Computed values

C-site N near the boundary between SiO$_{2}$ and polar-face 4H-SiC, 3.9 Å from the SiO$_{2}$/4H-SiC(0001) interface (Si face, interface 1), on the SiC side, site bonded to 4 Si
functional: r2SCAN meta-GGA
remark: one site in one model; one charge is only metastable; the same calculation in HSE06 missed its lab check
+1/-1 trap level above the valence band edge of 4H-SiC: 2.73 eV